Computed values

According to r²SCAN, Ni-site Zr at the [1-10] symmetric tilt Σ3 (111) grain boundary in CsCl-type NiAl (substituting for Ni 1.2 Å from the boundary plane, one solute atom per 0.57 nm²) (remark: not checked against measurements) has a segregation energy relative to a substitutional site in bulk NiAl (negative = favorable segregation) of -0.25 eV.